DFT results

- full-Heusler VFe$_2$Ga: PBEsol N(E) within ~0.4 eV of E$_F$ 0.436 states/eV per atom
- AuSn5Sb4 in I4/mmm, (100) surface, 4.2 Å film: HISS (remark: doubtful) N(E) within ~0.2 eV of E$_F$ 0.379 states/eV per atom
- V$_2$Fe$_3$Al, (101) film, ~11 Å thick ({310} of the parent cubic lattice), outermost Fe replaced by Ni: PBEsol (remark: doubtful) work function 4.17 eV
- BeCd$_2$SeTe$_2$ in I$\bar{4}$m2, no. 119, Al-for-Be substitution, 1 out of 5: r2SCAN cell length a 4.314 Å, lattice parameter c 18.96 Å, average distance from the impurity site to the 4 nearest atoms 2.695 Å, change in cell volume per atom 2.656 %